crystal & symmetry & system & method & remark & result \\
\hline
ZnSe & - & Cr substituting for Zn (Cr$_\text{Zn}$) & HSE & this method missed its lab check on levels & emission width at 300 K (electron capture at charge +1) 0.34 eV \\
NH$_2$/NH-terminated β-Si$_3$N$_4$(0001) (6.0 NH$_2$/nm², 6.0 NH/nm²) & - & etch step (*N)2(*NH)SiCl + H2O(g) → (*N)2SiCl(OH)···*NH2 (H2O adding across the Si-N back bond (to *NH)), A$_{cell}$ = 1.50 nm² & RPBE//r2SCAN+rVV10 & r2SCAN+rVV10 missed its lab check on barriers & activation barrier (from the adsorbed state) 2.17 eV; transition-state energy (relative to the separated reactants) 2.06 eV \\
diamond cubic Si & Fd-3m & Zn on Si's site next to interstitial H, charge 0, spin 1/2, about C1 symmetry, nucleus: Si with 4 Si at 2.36 to 2.37 Å, 7.77 Å from the atom with the most spin & HSE & probably depends on the cell's size & net spin on the atom (in its Voronoi cell) 0.026 electrons; net s spin on the atom (in its PAW sphere) 0.001 electrons; net p spin on the atom (in its PAW sphere) 0.011 electrons; net d spin on the atom (in its PAW sphere) 0.001 electrons \\
a-InGaZnO (In:Ga:Zn = 10:1:1) & - & O atom (bonded to 3 In; 3.10 Å from the defect) at interstitial H (charge +1; as a hydroxyl; nearest metals In at 2.5 Å, In at 2.6 Å, Zn at 2.8 Å, In at 3.1 Å and Ga at 3.3 Å) & HSE06 on r2SCAN geometries & such values missed their lab check; a learned potential made the glass & quadrupole coupling C_Q of ¹⁷O 2.53 MHz \\
the reaction Mo(N(CH3)2)2* → Mo(N(CH3)2)* + N(CH3)2* on Si-terminated hexagonal MoSi2(10-11) & - & - & r2SCAN+rVV10//rev-vdW-DF2 & this method puts whole depositions too far uphill & reaction energy (each species adsorbed separately) -0.42 eV \\
Lu$_2$Mo$_2$C$_3$ & C2/m & crystal structure from r²SCAN, cell edges b, c, a in order of increasing length & GGA-PBEsol & - & mean Fermi velocity 3.92 ×10⁵ m/s \\
NaCl-type MgO with 2 Be substituted for Mg per 16 formula units & - & disorder represented by one quasirandom cell (P1), (111) film with both in-plane strains at +2% & GGA-PBEsol & not checked against measurements & calculated band gap 4.12 eV \\
(Mg, Mo)-codoped w-GaN with Mg on 25% and Mo on 8.33% of cation sites & - & 0 GPa, Ga$_{32}$Mg$_{12}$Mo$_4$N$_{48}$ quasirandom supercell, single configuration & r2SCAN+rVV10 & not checked against measurements; the gap is narrow, which makes responses unsure & electromechanical coupling kt² 3.4 % \\